{"formula": "alpha-Al2O3", "sg": "R-3c", "case": "Ca on Al's site next to interstitial H, charge +1, spin 1/2, about C1 symmetry, nucleus: H with 1 O at 0.99 Å and 1 Ca at 2.15 Å, part of the defect, 6.02 Å from the atom with the most spin", "xc": "HSE06", "¹H A-tensor principal component of least magnitude [MHz]": -0.48, "intermediate-magnitude principal value of the ¹H hyperfine tensor [MHz]": -0.79, "largest-magnitude principal value of the ¹H hyperfine tensor [MHz]": 1.50}
{"formula": "a single Mo adatom on bare InAs(110)", "xc": "r2SCAN+rVV10", "remark": "this method missed its lab check on barriers; the adatom is metastable, as it's lower once it enters or rearranges the surface; it may sink or react before it hops; it lies within the top layers, so is no ordinary adatom; functionals disagree on its spin", "activation energy for adatom hopping along the easiest direction [eV]": 0.735}